Within B3LYP-D4/C-PCM with no outer waters, aqueous [MoOF5]²⁻ (octahedral, doublet) is found to have a zero-point energy of 31.2 kJ/mol and a coordination number of Mo of 6. aqueous H2PO2⁻ (singlet; ligand, in any protonation state: hypophosphite) was studied in B3LYP-D4/C-PCM with no outer waters, where its zero-point energy equals 67.7 kJ/mol. Within B3LYP-D4/C-PCM with no outer waters, [GeCl6]2- in aqueous media (singlet with an octahedral ligand arrangement) is found to have a zero-point energy of 17.5 kJ/mol, a harmonic wavenumber of the symmetric stretch of the bonds to Ge of 287 cm-1 and a coordination number of Ge of 6. Within B3LYP-D4/C-PCM with no outer waters, [VOF5]2- in aqueous media (singlet with an octahedral ligand arrangement) is found to have a zero-point energy of 33.5 kJ/mol and a coordination number of V of 6. Within B3LYP-D4/C-PCM with no outer waters, aqueous [ZrF7]³⁻ (capped octahedral, singlet) is found to have a zero-point energy of 29.9 kJ/mol, a harmonic wavenumber of the symmetric stretch of the bonds to Zr of 493 cm-1 and a coordination number of Zr of 7. aqueous C5H8O2 (singlet, protonated at C; ligand, in any protonation state: acetylacetonate) was studied in B3LYP-D4/C-PCM with no outer waters, where its zero-point energy equals 316.0 kJ/mol. Within B3LYP-D4/C-PCM with no outer waters, C8H4O4²⁻(aq) (singlet; ligand, in any protonation state: phthalate) is found to have a zero-point energy of 273.7 kJ/mol. Within B3LYP-D4/C-PCM with no outer waters, [CrO3(O2)]2- in aqueous media (tetrahedral, singlet, ligand bound by 1 O; ligand, in any protonation state: peroxide) is found to have a zero-point energy of 37.2 kJ/mol and a coordination number of Cr of 4. Within B3LYP-D4/C-PCM with no outer waters, S2O3²⁻(aq) (singlet; ligand, in any protonation state: thiosulfate) is found to have a zero-point energy of 34.1 kJ/mol. Within B3LYP-D4/C-PCM with no outer waters, aqueous NO3⁻ (singlet; ligand, in any protonation state: nitrate) is found to have a zero-point energy of 36.6 kJ/mol.